First-principles data

La2MnPt4Ga3 (#115) by r2SCAN => (ρλ)_max (worst transport axis) 28.8 ×10⁻¹⁶ Ω m²
Ag2Au4Zn3 (#12) by r2SCAN => (ρλ)_max (worst transport axis) 12.6 ×10⁻¹⁶ Ω m²